Relaxed structures from a DFT study of interstitial Ar at the Frank partial of interstitial type in Si (Fd-3m)

They can include metastable forms and reference structures, such as a clean host or a free molecule. Learned potentials proposed many of the starting structures, and made any amorphous part.

The defect in the dipole's cell (ArSi624), relaxed in r2SCAN:
625
Lattice="20.0514 -20.3168 -0.0005 20.2121 20.3168 -0.0013 0 0 15.3992" pbc="T T T"
Si 25.354 -12.422 0.019
Si 18.659 -9.754 0.015
Si 20.908 -9.009 0.039
Si 14.139 -6.762 0.037
Si 29.953 -6.773 0.045
Si 27.84 3.045 0.012
Si 23.327 5.932 0.048
Si 18.8 9.019 0.035
Si 21.046 9.775 0.008
Si 14.334 12.393 0.029
Si 25.365 -10.085 0.057
Si 27.648 -9.575 0.1
Si 27.655 -7.205 0.107
Si 20.937 -6.655 0.081
Si 23.22 -5.97 0.109
Si 16.375 -5.897 0.065
Si 29.945 -4.441 0.062
Si 23.255 -3.582 0.147
Si 16.385 -3.519 0.118
Si 11.8 -2.809 0.117
Si 18.663 -2.74 0.13
Si 21.044 2.753 0.121
Si 23.321 3.545 0.104
Si 16.459 3.598 0.137
Si 16.502 5.973 0.097
Si 9.783 6.54 0.133
Si 18.779 6.668 0.072
Si 12.052 7.109 0.118
Si 12.051 9.483 0.1
Si 14.326 10.045 0.06
Si 25.539 -2.842 0.161
Si 18.715 -0.368 0.195
Si 20.99 0.379 0.2
Si 14.173 2.881 0.166
Si 9.761 4.147 0.176
Si 25.527 -0.39 0.298
Si 14.179 0.464 0.279
Si 11.916 -0.3 0.424
Si 27.691 0.656 0.502
Si 8.289 -1.338 1.469
Si 31.457 1.443 1.496
Si 6.001 -1.135 1.594
Si 33.716 1.156 1.612
Ar 29.622 -1.739 1.716
Si 33.624 -1.107 1.723
Si 5.948 1.125 1.652
Si 3.838 1.95 1.739
Si 37.807 1.98 1.74
Si 22.067 18.351 1.733
Si 19.739 -19.149 1.756
Si 17.559 -15.995 1.836
Si 13.102 -13.167 1.849
Si 6.377 -4.755 1.836
Si 8.499 -3.63 1.837
Si 35.754 -1.934 1.776
Si 31.228 3.743 1.795
Si 33.345 4.828 1.813
Si 22.117 16.011 1.833
Si 19.918 19.157 1.757
Si 24.116 -16.069 1.87
Si 19.754 -15.21 1.854
Si 26.443 -13.269 1.945
Si 19.752 -12.881 1.896
Si 15.283 -12.211 1.878
Si 21.985 -12.162 1.918
Si 15.284 -9.857 1.918
Si 10.814 -9.54 1.878
Si 17.511 -9.013 1.943
Si 10.857 -7.169 1.878
Si 33.31 -4.729 1.912
Si 35.604 -4.244 1.875
Si 26.682 3.828 1.916
Si 6.362 4.725 1.899
Si 26.682 6.203 1.908
Si 28.842 7.291 1.856
Si 22.195 9.041 1.936
Si 28.883 9.652 1.867
Si 24.419 9.911 1.91
Si 17.701 12.152 1.921
Si 24.425 12.265 1.878
Si 19.933 12.885 1.894
Si 26.609 13.24 1.857
Si 19.923 15.216 1.855
Si 28.744 -10.472 2.035
Si 22.005 -9.83 1.961
Si 24.28 -9.222 1.985
Si 31.006 -7.565 2.041
Si 24.308 -6.867 2.022
Si 17.526 -6.653 1.986
Si 12.982 -6.02 1.966
Si 19.788 -5.885 2.007
Si 12.969 -3.588 2.032
Si 15.232 -2.738 2.05
Si 24.488 2.783 2.042
Si 19.891 3.53 2.043
Si 19.921 5.894 2
Si 13.118 6.183 2.047
Si 22.181 6.678 1.976
Si 15.394 6.817 2.02
Si 8.697 7.47 2.043
Si 15.413 9.181 1.986
Si 17.686 9.816 1.958
Si 10.968 10.387 2.033
Si 13.241 13.251 1.956
Si 26.62 -6.257 2.052
Si 28.764 -4.394 2.105
Si 26.519 -3.832 2.084
Si 19.815 -3.52 2.05
Si 22.102 -2.793 2.074
Si 22.128 -0.41 2.138
Si 17.573 0.419 2.126
Si 17.603 2.795 2.065
Si 10.796 3.143 2.136
Si 13.077 3.781 2.082
Si 15.308 -0.345 2.177
Si 24.393 0.361 2.205
Si 10.877 0.709 2.425
Si 28.57 0.937 2.879
Si 8.822 -0.072 3.332
Si 5.021 -1.921 3.541
Si 30.82 0.439 3.479
Si 32.34 -1.492 3.64
Si 2.864 -1.158 3.647
Si 7.149 1.591 3.571
Si 34.657 1.956 3.572
Si 20.753 -18.346 3.683
Si 36.809 -1.139 3.674
Si 2.838 1.153 3.664
Si 36.805 1.176 3.66
Si 28.031 3.132 3.712
Si 34.508 4.249 3.748
Si 30.068 4.367 3.738
Si 18.898 18.355 3.683
Si 20.828 -16.006 3.775
Si 23.045 -15.274 3.797
Si 16.467 -15.224 3.766
Si 23.076 -12.963 3.841
Si 16.432 -12.902 3.805
Si 18.644 -12.107 3.825
Si 11.974 -10.178 3.805
Si 14.135 -9.137 3.847
Si 9.708 -6.526 3.797
Si 5.172 -4.208 3.752
Si 9.724 -4.14 3.785
Si 32.205 -3.833 3.817
Si 7.447 3.872 3.821
Si 30.033 6.702 3.772
Si 32.167 7.793 3.78
Si 25.576 9.215 3.844
Si 27.74 10.278 3.805
Si 21.046 12.116 3.821
Si 27.782 12.638 3.788
Si 23.256 12.931 3.801
Si 16.607 12.957 3.842
Si 16.624 15.273 3.802
Si 23.215 15.251 3.763
Si 18.841 16.012 3.775
Si 25.356 -12.417 3.872
Si 25.369 -10.078 3.911
Si 18.644 -9.77 3.867
Si 20.889 -9.036 3.889
Si 14.143 -6.754 3.888
Si 20.906 -6.693 3.93
Si 23.18 -6.037 3.948
Si 16.379 -5.894 3.915
Si 23.335 5.924 3.904
Si 16.502 5.973 3.947
Si 18.779 6.668 3.923
Si 25.559 6.83 3.876
Si 18.8 9.019 3.885
Si 21.046 9.775 3.86
Si 14.324 10.044 3.911
Si 14.331 12.39 3.876
Si 27.655 -9.566 3.963
Si 27.662 -7.193 3.992
Si 29.951 -6.716 4.043
Si 23.184 -3.676 3.998
Si 16.387 -3.517 3.967
Si 25.451 -3.012 4.046
Si 11.8 -2.811 3.968
Si 18.665 -2.74 3.981
Si 18.711 -0.368 4.044
Si 21.045 2.75 3.971
Si 14.173 2.881 4.016
Si 23.322 3.54 3.955
Si 16.458 3.597 3.987
Si 9.76 4.147 4.027
Si 9.782 6.54 3.984
Si 12.05 7.109 3.97
Si 12.049 9.482 3.958
Si 29.952 -4.361 4.111
Si 20.983 0.377 4.05
Si 14.178 0.464 4.13
Si 25.375 -0.641 4.169
Si 11.915 -0.301 4.275
Si 27.567 -0.11 4.609
Si 8.289 -1.337 5.319
Si 6.001 -1.134 5.443
Si 31.467 1.52 5.44
Si 33.666 -1.095 5.516
Si 5.948 1.125 5.501
Si 33.723 1.172 5.504
Si 19.742 -19.147 5.605
Si 35.784 -1.938 5.587
Si 3.838 1.951 5.588
Si 37.811 1.982 5.595
Si 22.066 18.354 5.58
Si 19.917 19.159 5.601
Si 24.117 -16.068 5.72
Si 17.559 -15.992 5.687
Si 19.755 -15.207 5.705
Si 13.099 -13.158 5.713
Si 19.754 -12.877 5.747
Si 15.281 -12.208 5.736
Si 10.814 -9.554 5.733
Si 10.857 -7.179 5.732
Si 6.377 -4.754 5.686
Si 33.297 -4.723 5.744
Si 35.597 -4.243 5.721
Si 8.499 -3.629 5.687
Si 31.2 3.796 5.696
Si 6.362 4.725 5.75
Si 33.336 4.842 5.69
Si 28.847 7.246 5.717
Si 28.887 9.621 5.729
Si 24.425 12.265 5.73
Si 19.931 12.887 5.741
Si 26.608 13.24 5.708
Si 19.922 15.218 5.702
Si 22.115 16.014 5.68
Si 26.444 -13.269 5.797
Si 21.989 -12.157 5.77
Si 15.281 -9.856 5.773
Si 22.008 -9.825 5.813
Si 24.284 -9.211 5.84
Si 17.509 -9.015 5.797
Si 17.521 -6.657 5.839
Si 12.982 -6.024 5.817
Si 24.512 2.713 5.848
Si 26.803 3.542 5.762
Si 19.923 5.892 5.849
Si 26.75 6.024 5.763
Si 22.183 6.674 5.825
Si 22.196 9.038 5.786
Si 15.413 9.181 5.836
Si 17.685 9.817 5.807
Si 24.418 9.911 5.763
Si 17.7 12.153 5.768
Si 13.252 13.255 5.801
Si 28.747 -10.475 5.89
Si 31.033 -7.601 5.942
Si 24.3 -6.852 5.877
Si 26.584 -6.257 5.913
Si 19.781 -5.892 5.859
Si 12.969 -3.592 5.883
Si 19.804 -3.529 5.906
Si 22.087 -2.811 5.928
Si 15.231 -2.74 5.9
Si 17.603 2.793 5.914
Si 19.892 3.527 5.891
Si 13.076 3.781 5.932
Si 13.117 6.184 5.899
Si 15.393 6.817 5.869
Si 8.698 7.468 5.896
Si 10.975 10.363 5.906
Si 26.604 -3.855 5.959
Si 28.9 -3.291 6.041
Si 22.096 -0.429 5.992
Si 15.308 -0.348 6.027
Si 17.572 0.417 5.976
Si 10.795 3.142 5.986
Si 24.357 0.317 6.051
Si 10.877 0.708 6.275
Si 28.848 -0.899 6.415
Si 8.821 -0.072 7.182
Si 30.856 0.118 7.194
Si 5.019 -1.919 7.389
Si 7.15 1.591 7.421
Si 34.685 1.96 7.441
Si 20.755 -18.345 7.534
Si 32.51 -1.572 7.461
Si 2.863 -1.156 7.495
Si 36.806 -1.143 7.513
Si 2.839 1.154 7.514
Si 36.824 1.171 7.52
Si 18.897 18.355 7.527
Si 20.831 -16.004 7.625
Si 23.048 -15.271 7.648
Si 16.476 -15.217 7.62
Si 9.706 -6.528 7.646
Si 5.17 -4.206 7.6
Si 9.723 -4.141 7.635
Si 29.959 4.215 7.639
Si 34.52 4.252 7.606
Si 29.982 6.6 7.645
Si 32.127 7.744 7.64
Si 27.78 12.634 7.636
Si 23.253 12.937 7.645
Si 16.625 15.274 7.647
Si 23.213 15.255 7.61
Si 18.841 16.013 7.622
Si 23.08 -12.959 7.692
Si 16.439 -12.896 7.658
Si 25.36 -12.41 7.723
Si 18.651 -12.098 7.677
Si 11.957 -10.212 7.661
Si 18.654 -9.759 7.718
Si 14.121 -9.155 7.701
Si 20.902 -9.017 7.741
Si 14.136 -6.766 7.74
Si 32.231 -3.87 7.679
Si 7.447 3.872 7.671
Si 23.347 5.903 7.739
Si 25.584 6.778 7.689
Si 18.8 9.019 7.732
Si 25.587 9.181 7.674
Si 21.045 9.776 7.705
Si 27.738 10.272 7.652
Si 21.046 12.117 7.668
Si 14.338 12.396 7.724
Si 16.613 12.958 7.692
Si 25.375 -10.07 7.763
Si 27.662 -9.552 7.81
Si 27.66 -7.173 7.835
Si 20.924 -6.667 7.782
Si 23.203 -5.988 7.805
Si 16.371 -5.9 7.768
Si 23.239 -3.611 7.848
Si 16.381 -3.522 7.82
Si 11.799 -2.812 7.818
Si 18.657 -2.744 7.834
Si 21.057 2.743 7.81
Si 27.924 2.798 7.755
Si 23.35 3.516 7.776
Si 16.457 3.596 7.835
Si 16.502 5.971 7.795
Si 9.784 6.538 7.836
Si 18.778 6.667 7.769
Si 12.053 7.103 7.828
Si 12.054 9.474 7.822
Si 14.326 10.048 7.759
Si 29.934 -6.63 7.858
Si 29.94 -4.245 7.93
Si 25.526 -2.911 7.885
Si 18.703 -0.372 7.899
Si 20.973 0.371 7.904
Si 14.173 2.876 7.863
Si 9.761 4.146 7.878
Si 25.523 -0.488 7.992
Si 14.178 0.46 7.978
Si 11.915 -0.303 8.124
Si 27.794 0.258 8.18
Si 8.285 -1.337 9.168
Si 31.373 1.362 9.203
Si 5.996 -1.134 9.294
Si 33.666 1.156 9.318
Si 33.724 -1.108 9.383
Si 5.949 1.125 9.351
Si 3.84 1.952 9.439
Si 37.824 1.982 9.449
Si 22.065 18.355 9.428
Si 19.915 19.158 9.449
Si 19.752 -19.148 9.46
Si 17.567 -15.992 9.537
Si 6.375 -4.753 9.533
Si 8.497 -3.629 9.535
Si 35.83 -1.946 9.451
Si 31.191 3.67 9.528
Si 33.311 4.798 9.536
Si 22.114 16.017 9.528
Si 24.119 -16.067 9.57
Si 19.761 -15.204 9.556
Si 26.447 -13.265 9.646
Si 13.084 -13.192 9.56
Si 19.76 -12.873 9.598
Si 15.269 -12.224 9.585
Si 21.994 -12.15 9.62
Si 15.277 -9.867 9.622
Si 10.809 -9.556 9.583
Si 17.507 -9.018 9.646
Si 10.855 -7.181 9.581
Si 33.318 -4.734 9.606
Si 35.612 -4.247 9.575
Si 6.364 4.728 9.599
Si 26.724 6.055 9.632
Si 28.833 7.246 9.573
Si 22.197 9.033 9.626
Si 28.883 9.621 9.578
Si 24.42 9.903 9.589
Si 17.707 12.152 9.615
Si 24.424 12.26 9.566
Si 19.936 12.887 9.59
Si 26.605 13.242 9.553
Si 19.922 15.218 9.55
Si 28.747 -10.465 9.738
Si 22.016 -9.815 9.663
Si 24.292 -9.194 9.689
Si 24.313 -6.831 9.727
Si 17.523 -6.657 9.688
Si 12.979 -6.026 9.668
Si 19.785 -5.886 9.71
Si 12.966 -3.593 9.734
Si 24.481 2.746 9.726
Si 19.895 3.527 9.73
Si 26.742 3.605 9.67
Si 19.924 5.891 9.692
Si 13.123 6.166 9.744
Si 22.186 6.669 9.658
Si 15.395 6.815 9.717
Si 8.7 7.474 9.745
Si 15.417 9.18 9.682
Si 17.688 9.815 9.654
Si 10.966 10.405 9.742
Si 13.253 13.252 9.651
Si 31.011 -7.534 9.763
Si 26.595 -6.219 9.758
Si 26.624 -3.808 9.802
Si 19.814 -3.523 9.753
Si 22.102 -2.794 9.775
Si 15.228 -2.741 9.751
Si 22.129 -0.416 9.83
Si 17.567 0.417 9.828
Si 17.605 2.793 9.76
Si 10.796 3.138 9.835
Si 13.08 3.77 9.78
Si 28.901 -3.174 9.875
Si 15.304 -0.348 9.879
Si 24.398 0.348 9.884
Si 10.877 0.706 10.124
Si 28.811 -0.726 10.209
Si 8.821 -0.073 11.03
Si 30.862 0.091 11.075
Si 5.013 -1.919 11.241
Si 32.527 -1.582 11.305
Si 2.854 -1.159 11.349
Si 7.149 1.589 11.271
Si 34.648 1.943 11.264
Si 20.764 -18.345 11.385
Si 5.169 -4.205 11.448
Si 36.827 -1.143 11.377
Si 2.845 1.152 11.365
Si 36.803 1.171 11.354
Si 34.515 4.237 11.449
Si 18.913 18.354 11.385
Si 20.836 -16.004 11.474
Si 23.052 -15.268 11.497
Si 16.472 -15.225 11.465
Si 23.084 -12.955 11.541
Si 16.436 -12.902 11.504
Si 18.649 -12.099 11.524
Si 11.958 -10.215 11.508
Si 14.121 -9.156 11.548
Si 9.705 -6.524 11.494
Si 9.722 -4.139 11.483
Si 32.238 -3.873 11.534
Si 7.447 3.87 11.519
Si 29.966 4.198 11.468
Si 29.988 6.588 11.483
Si 25.551 6.829 11.535
Si 32.127 7.739 11.485
Si 25.571 9.216 11.518
Si 27.733 10.283 11.496
Si 21.046 12.115 11.517
Si 27.777 12.642 11.482
Si 23.253 12.935 11.487
Si 16.619 12.952 11.539
Si 16.634 15.268 11.5
Si 23.212 15.254 11.455
Si 18.848 16.011 11.474
Si 25.363 -12.404 11.571
Si 25.379 -10.061 11.612
Si 18.655 -9.758 11.567
Si 20.904 -9.013 11.59
Si 14.138 -6.766 11.588
Si 20.928 -6.662 11.631
Si 16.374 -5.899 11.616
Si 27.895 2.854 11.63
Si 23.312 3.542 11.636
Si 23.328 5.925 11.592
Si 16.503 5.973 11.644
Si 18.78 6.666 11.617
Si 18.801 9.018 11.581
Si 12.059 9.458 11.636
Si 21.046 9.772 11.551
Si 14.329 10.041 11.606
Si 14.346 12.388 11.57
Si 27.665 -9.54 11.658
Si 27.662 -7.156 11.678
Si 29.926 -6.581 11.694
Si 23.208 -5.977 11.655
Si 23.247 -3.599 11.698
Si 16.385 -3.521 11.668
Si 25.532 -2.887 11.733
Si 11.798 -2.811 11.668
Si 18.663 -2.741 11.681
Si 18.714 -0.369 11.742
Si 20.989 0.378 11.743
Si 21.039 2.751 11.663
Si 14.175 2.877 11.716
Si 16.461 3.597 11.684
Si 9.761 4.143 11.725
Si 9.784 6.535 11.681
Si 12.056 7.092 11.659
Si 29.93 -4.165 11.774
Si 14.177 0.461 11.831
Si 25.521 -0.459 11.85
Si 11.914 -0.302 11.976
Si 27.771 0.327 12.052
Si 8.287 -1.336 13.017
Si 31.393 1.392 13.042
Si 5.998 -1.135 13.143
Si 33.717 -1.116 13.239
Si 5.95 1.125 13.203
Si 33.678 1.15 13.17
Si 19.745 -19.151 13.301
Si 35.826 -1.95 13.303
Si 3.84 1.95 13.291
Si 37.816 1.979 13.285
Si 22.06 18.35 13.288
Si 19.909 19.155 13.315
Si 24.117 -16.07 13.419
Si 17.57 -15.995 13.381
Si 19.762 -15.205 13.402
Si 13.089 -13.187 13.406
Si 19.76 -12.874 13.444
Si 15.273 -12.22 13.431
Si 10.811 -9.55 13.428
Si 10.856 -7.176 13.427
Si 6.374 -4.749 13.383
Si 35.613 -4.253 13.424
Si 8.497 -3.627 13.385
Si 31.195 3.694 13.369
Si 6.362 4.723 13.447
Si 33.319 4.805 13.379
Si 28.837 7.262 13.407
Si 28.884 9.633 13.417
Si 24.408 9.926 13.438
Si 24.419 12.276 13.415
Si 19.935 12.884 13.442
Si 26.604 13.247 13.401
Si 19.925 15.216 13.403
Si 22.118 16.01 13.38
Si 26.444 -13.272 13.493
Si 21.994 -12.15 13.468
Si 15.28 -9.864 13.469
Si 22.016 -9.814 13.511
Si 24.291 -9.193 13.538
Si 17.509 -9.015 13.494
Si 31.04 -7.62 13.529
Si 17.526 -6.654 13.537
Si 12.98 -6.024 13.515
Si 33.319 -4.742 13.459
Si 26.689 3.716 13.481
Si 19.919 5.894 13.546
Si 26.7 6.13 13.462
Si 22.177 6.677 13.517
Si 22.192 9.041 13.481
Si 15.416 9.181 13.535
Si 17.688 9.815 13.506
Si 17.703 12.152 13.47
Si 13.262 13.241 13.493
Si 28.746 -10.479 13.578
Si 24.313 -6.827 13.577
Si 26.594 -6.22 13.606
Si 19.79 -5.882 13.559
Si 26.624 -3.801 13.647
Si 12.968 -3.591 13.582
Si 19.817 -3.518 13.602
Si 22.105 -2.785 13.623
Si 15.231 -2.739 13.599
Si 17.604 2.794 13.613
Si 24.461 2.779 13.57
Si 19.891 3.529 13.589
Si 13.079 3.779 13.631
Si 13.12 6.18 13.595
Si 15.395 6.817 13.568
Si 8.697 7.465 13.59
Si 10.976 10.348 13.552
Si 28.887 -3.138 13.749
Si 22.126 -0.405 13.68
Si 15.31 -0.347 13.728
Si 17.576 0.418 13.675
Si 24.386 0.38 13.731
Si 10.797 3.142 13.685
Si 10.876 0.708 13.974
Si 28.786 -0.609 14.139
Si 8.822 -0.073 14.881
Si 30.88 0.155 14.918
Si 5.02 -1.921 15.091
Si 32.489 -1.583 15.147
Si 7.151 1.59 15.122
Si 34.671 1.95 15.103
Si 20.751 -18.348 15.233
Si 2.864 -1.159 15.198
Si 36.789 -1.146 15.246
Si 2.837 1.152 15.214
Si 36.815 1.168 15.199
Si 18.884 18.354 15.248
Si 20.828 -16.008 15.324
Si 23.044 -15.276 15.346
Si 16.483 -15.22 15.309
Si 16.443 -12.897 15.35
Si 7.567 -7.668 15.33
Si 9.707 -6.52 15.342
Si 5.171 -4.208 15.302
Si 9.723 -4.136 15.332
Si 34.531 4.244 15.287
Si 29.975 4.254 15.304
Si 29.991 6.628 15.324
Si 32.135 7.756 15.329
Si 27.735 10.293 15.34
Si 23.256 12.93 15.347
Si 23.215 15.25 15.312
Si 18.846 16.01 15.326
Si 23.074 -12.966 15.39
Si 18.654 -12.095 15.372
Si 11.96 -10.202 15.354
Si 14.124 -9.15 15.395
Si 32.219 -3.893 15.38
Si 7.447 3.872 15.37
Si 25.535 6.874 15.378
Si 25.564 9.247 15.363
Si 21.046 12.116 15.37
Si 16.61 12.955 15.394
Si 16.63 15.271 15.354
